wolframite-type ScTaO4 in P2/c, +2% uniaxial strain along [100] | PET-OMat-S+D3(BJ) (machine-learned potential) | strain energy: 2.354 meV atom⁻¹ | σ (uniaxial, tension positive): 3.294 GPa
orthorhombic GaTiSi in Cmcm, orthorhombic, +1.6% uniaxial strain along [010] | CHGNet 0.3.0 (machine-learned potential) | strain energy: 0.687 meV atom⁻¹ | σ (uniaxial, tension positive): 0.830 GPa
rhombohedral GaBP<sub>2</sub> in R3m, rhombohedral, +3% biaxial strain in the (0001) plane, other dimensions held | GGA-PBEsol | strain energy: 21.47 meV atom⁻¹ | avg. in-plane stress (+ = tension): 6.931 GPa
SrCaCdAsSb in Cmc21, -1% uniaxial strain along [100] | GGA-PBEsol | strain energy: 0.675 meV atom⁻¹ | σ (uniaxial, tension positive): -0.765 GPa